Calculated properties

Formula; Case; Theory; Effective CN of Hf; Average bond length of Hf [Å]; Effective CN of O; Average bond length of O [Å]
o-HfO₂ (Pca2₁, polar); in-plane lattice fixed to the polar phase's (001) plane at +2% biaxial strain, most stable orientation of this phase; r2SCAN+rVV10; 6.7; 2.140; 3.4; 2.140